underdense amorphous InGaZnO4 of density 4.75 g/cm³, O atom (neighbours Zn at 2.01 Å (which has 3 O), Ga at 2.03 Å (3 O), In at 2.16 Å (5 O), In at 2.40 Å (6 O); 2.63 Å from the defect) at an O vacancy holding one H (charge -1; as H on metal; the missing O was bonded to 2 Ga and 1 Zn; nearest metals Zn at 1.7 Å, Ga at 1.7 Å, Ga at 2.9 Å, Ga at 3.5 Å and In at 3.8 Å) | DFT (r2SCAN) (remark: such values missed their lab check; a learned potential made the glass; metals trap two of the electrons, and in HSE06 such forms are almost never as stable as charge +1) | ¹⁷O quadrupolar coupling constant C_Q 2.42 MHz | quadrupolar asymmetry 0.08